{"formula": "TiMoN2", "sg": "P-6m2", "case": "at 3 GPa", "xc": "r2SCAN", "calculated band gap [eV]": 0.00}